DFT results

According to DD-RSH-CAM, magnesium-site rhodium (Rh_Mg) in MgZn7Se8 in F-43m, no. 216 (an ordered alloy) has a distance between Rh and its nearest neighbor Se in the +1 charge state of 2.41 Å, an off-centre displacement of the Rh atom at charge +1 of 0.04 Å, a distance between Rh and its nearest neighbor Se in the 0 charge state of 2.49 Å, an off-centre displacement of the Rh atom at charge 0 of 0.01 Å, a distance between Rh and its nearest neighbor Se in the -1 charge state of 2.51 Å and an off-centre displacement of the Rh atom at charge -1 of 0.24 Å.